Simulation summary

| Compound | Case | Theory | Remark | Result |
|---|---|---|---|---|
| unsupported 6-cation-layer (001) slab cleaved from ferroelectric o-ZrO₂ (Pca21) | polar axis along c, 1×2 supercell (53 Å²) with 2 OH⁻ adsorbed on the positive surface and 2 H⁺ on the negative, 1 Ge substituting for Zr in the negative surface's outermost cation layer | PBEsol on r2SCAN+rVV10 geometries | not checked against measurements | solution energy (taking up rutile GeO2 and giving off monoclinic ZrO2) -0.730 eV per Ge |
| a free-standing (101) film of 6 cation layers cut from tetragonal (P42/nmc) Hf0.5Zr0.5O2 | indexed on a 3.6 × 3.6 × 5.2 Å cell, Hf and Zr in alternate planes, bare, doped with 1 Ge for Hf per 45 Å² cell, dopants in the outermost cation layer | LDA on r2SCAN+rVV10 geometries | not checked against measurements | solution energy (taking up rutile GeO2 and giving off monoclinic HfO2) 0.189 eV per Ge; change on doping in the vacuum-level step (face near the dopants minus far face) -0.02 eV |